Tl2SbCl (P-6m2, No. 187) by TPSS → electronic density of states near the Fermi level (within about 0.2 eV) 0.426 states/eV per atom
CoIn3 (P4_2/mnm, No. 136), ε_biax = +1.5% in the (001) plane by PET-OMAD-S (machine-learned potential) → strain energy 3.249 meV atom⁻¹, mean in-plane stress (negative in compression) 1.722 GPa
B4N3P (Cm, No. 8) by HSE06@PBE → computed bandgap 2.17 eV
ZrGeSiO6 (P2) by HSE06@PBE → computed lowest direct bandgap 6.464 eV
hcp tantalum metal by optB88-vdW (remark: doubtful: it includes the strain energy of another functional's geometry) → structural energy difference ΔE relative to the bcc phase 273.0 meV atom⁻¹
Hf2Au (I4/mmm, No. 139) by GGA-PBEsol → lowest ω_opt(Γ) (< 0 if imaginary) 83.88 1/cm
YSc2AlN4 (P2, No. 3) by PET-OMAD-S+D3(BJ) (machine-learned potential) → bulk elastic modulus 185 GPa
Sc2YN3 (P-3m1), +1% biaxial strain in the (0001) plane by GGA-PBEsol → cell parameter a 3.289 Å, cell length c 7.936 Å, crystal density 4.933 g/cm^3, mean nearest-neighbour distance 2.299 Å, shortest bond length from Y to its first coordination sphere 2.376 Å, distance from yttrium to the furthest atom in its first coordination sphere 2.376 Å
YSc4GaN6 (P4mm), -1% uniaxial strain along [001] by GGA-PBEsol → cell parameter a 3.198 Å, cell length c 13.54 Å, crystal density 5.067 g/cm^3, mean nearest-neighbour distance 2.156 Å, shortest bond length from N to its first coordination sphere 2.033 Å, distance from nitrogen to the furthest atom in its first coordination sphere 2.469 Å
Pt2NCl (P-4m2, No. 115) by PET-OMAD-S (machine-learned potential) → volume per atom 15.0 Å³/atom
FeNiGe2 (Pmc2_1, No. 26), ε_biax = -2.25% in the (001) plane by rSCAN → magnetic moment per atom 0.40 μB per atom
SnTi2SiO8 (Cmm2, No. 35) by GGA-PBE → electron effective mass 1.54 m0